## Ta2Co in I4/mcm, +1% biaxial strain in the (110) plane
r2SCAN results
strain energy per atom: 2.890 meV per atom
mean in-plane normal stress in the tension-positive convention: 2.841 GPa